Simulation summary

## BaSr2MgTe4 [Cmmm], P2/m order with 62% unlike pairs
DFT (LDA) results
remark: doubtful: it includes the strain energy of another functional's geometry
total energy minus that of the P2/m configuration in which 46% of pairs are unlike: -40.31 meV/atom